Simulation summary

Calculations on rhombohedral LuZnPO (space group R$\bar{3}$m, no. 166) (under uniaxial strain of -1.2% in the [0001] direction) with DFT-HSE06 yield a computed smallest direct gap of 1.980 eV, an energy relative to the unstrained cell of 1.289 meV/atom and a uniaxial stress, positive in tension of -2.041 GPa.